Calculated properties

DFT (PBEsol) predicts that randomly placed Cu atoms on Co sites in CoSi2 in Fm-3m (2.9 per 100 lattice sites, or 9% of the Co sites) has a typical Cu–Cu NN distance of 3.79 Å, a typical dNN(Cu→Co) of 3.75 Å, a typical dNN(Cu→Si) of 2.35 Å, a typical Co–Co NN distance of 3.75 Å, a typical dNN(Co→Si) of 2.28 Å and a typical Si–Si NN distance of 2.63 Å.